Ti$_4$AlC$_2$Sb in P$\bar{6}$m2, hexagonal / r2SCAN meta-GGA / atomic volume: 14.4 Å³ per atom
C$_{10}$H$_{18}$F$_6$N$_4$Si in P2$_1$/c, monoclinic / r²SCAN+rVV10 / atomic volume: 8.4 Å³ per atom
C30H16Cl2CuN4O4 in P-1 / r²SCAN+rVV10 / atomic volume: 10.4 Å³ per atom
Mg$_2$AuZn$_6$ in C2/m, monoclinic / r2SCAN meta-GGA / atomic volume: 16.2 Å³ per atom
C16H18ClNO in P-1 / r²SCAN+rVV10 / atomic volume: 8.9 Å³ per atom
Cs$_4$CaCd$_3$F$_{12}$ in Im$\bar{3}$m, cubic / r2SCAN meta-GGA / atomic volume: 18.1 Å³ per atom
Ni$_2$RhZn$_4$ in I4/mmm, tetragonal / r2SCAN meta-GGA / atomic volume: 13.6 Å³ per atom
K$_2$AcPuO$_6$ in P2$_1$/c, monoclinic / r2SCAN meta-GGA / atomic volume: 17.1 Å³ per atom
SrZnGa in P$\bar{6}$m2, hexagonal / r2SCAN meta-GGA / atomic volume: 24.9 Å³ per atom
RbNa2LiH4 in Cmcm / r2SCAN meta-GGA / atomic volume: 15.6 Å³ per atom
KAcSnS$_4$ in P2$_1$/m, monoclinic / r²SCAN+rVV10 / atomic volume: 28.8 Å³ per atom
TmCo12B6 in R-3m / r2SCAN meta-GGA / atomic volume: 9.7 Å³ per atom